Simulation summary

formula; space group; case; method; result
rhombohedral In4PAs3(10-10); R-3m; 5.7 Å thick; PBEsol; WF 4.57 eV
rhombohedral CuGaSn2O6; R3; neutral Cu on the Ga site, 40-atom simulation cell, with respect to the elemental phases; SevenNet-l3i5 (machine-learned potential); ΔEf 2.37 eV